Calculated properties

Si0.5Ge0.5(100)-(2×1), with one Cl on each dimer atom, C atom (in C2H5; bonded to 3 H and C) of reacted GaEt3 (split into C4H10ClGa (with Cl from the slab, on Cl) and C2H5 (on Ge)), coverage 0.82 per nm² | r²SCAN on r²SCAN+rVV10 geometries (remark: one random arrangement of the alloy; other products may be lower) | Bader effective charge of carbon in the ground state -0.03 e | QTAIM charge of C in the presence of the core hole, including the hole's charge -1.12 e | increase in the adsorbate's Bader electron population with the core hole (an overestimate of the charge transfer) 0.25
C in Fd-3m, Mg on C's site next to Si on C's site, charge +1, spin 1/2, about Cs symmetry, nucleus: Mg with 9 C at 1.82 to 2.12 Å and 1 Si at 2.23 Å, part of the defect, 1.85 Å from the atom with the most spin | HSE06 (remark: probably depends on the cell's size) | CQ(²⁵Mg) -9.41 MHz | η 0.61 | ∫(ρ↑ − ρ↓) dV over the atom's Voronoi cell 0.024 electrons | PAW-sphere p spin population of the atom 0.010 electrons | Nd↑ − Nd↓ in the atom's PAW sphere 0.012 electrons
orthorhombic Pca2_1 HfO2:Mg (3.12% of cation sites) with compensating vacancies on 1.56% and additional uncompensated vacancies on 1.56% of the O sites, mechanically free, single Hf31MgO62 SQS, monodomain, long axis as 1, polarization as 3, sign of P taken from the fluorite reference | LDA (remark: not checked against measurements) | elastic stiffness constant C11 405 GPa | elastic stiffness constant C22 395 GPa | elastic stiffness constant C33 389 GPa | elastic stiffness constant C23 136 GPa | elastic stiffness constant C13 132 GPa | elastic stiffness constant C12 164 GPa
the reaction SiH2I2* → SiHI2* + H* on Si-terminated NbSi2(10-12) precovered with 7.8 CH3 per nm², 1.53 nm² cell | rev-vdW-DF2 (remark: this method missed its lab check on clean surfaces' barriers; the surface itself rearranges; the layer rearranges into a higher form than its reference, and a lower one may exist; may include a further rebuilding of the surface; any barrier to entering the layer is left out) | TS energy vs. gas-phase reactant 0.69 eV